## (110) lanthanum pyrosilicate surface (C2/m), 2 O termination above La
DFT-r2SCAN results
specific surface energy: 0.94 J/m^2

## (011) C₂₈H₂₆Mn₂N₄O₁₀ surface (P1̄), H (out of CH) termination above 2 H (out of C₃H₃O), 2 H, a half-occupied layer of C, C₃HO (out of C₃H₃O), H, C (out of CH) and CHNO
r2SCAN+rVV10 results
specific surface energy: 0.17 J/m^2

## (010) Sc₆Te₂Se surface (C2/m), Sc₆Te₂Se termination above Sc₆Te₂Se
DFT-r2SCAN results
specific surface energy: 1.18 J/m^2

## (100) Nb₈BaO₁₄ surface (Pbam), 3 O termination above O
DFT-r2SCAN results
specific surface energy: 1.39 J/m^2

## (101) NiMg₂Na₂H₆ surface (Pnma), Na termination above 2 H (out of NaH₂), Na, Na (out of NaH₂) and NaH₃
DFT-r2SCAN results
specific surface energy: 0.53 J/m^2

## vysotskite (palladium(II) sulfide) (P4₂/m), (101) surface plane, Pd termination above 2 S
DFT-r2SCAN results
specific surface energy: 0.94 J/m^2

## rhodonite (manganese(II) metasilicate) (P1̄), (011̄) surface plane, a half-occupied layer of O termination above Mn (out of MnO), O (out of MnO), a half-occupied layer of O and Si
r2SCAN+U results
specific surface energy: 0.69 J/m^2

## (101̄0) Ga₂Nd surface (P6/mmm), Ga termination above Nd
DFT-r2SCAN results
specific surface energy: 1.60 J/m^2

## (100) MnP-type tungsten monophosphide surface (Pnma), P termination above W
DFT-r2SCAN results
specific surface energy: 2.22 J/m^2

## (010) SnHgCu₂Se₄ surface (Pmn2₁), 2 Se termination above 2 Cu
r2SCAN+rVV10 results
specific surface energy: 0.32 J/m^2

## TiAuIn (F-43m), (110) surface, ending in TiAuIn over TiAuIn
DFT-r2SCAN results
specific surface energy: 1.68 J/m^2

## (100) Cs₃NpO₄(OH)₂·3H₂O surface (C2/c), a half-occupied layer of CsO termination above H
DFT-r2SCAN results
specific surface energy: 0.27 J/m^2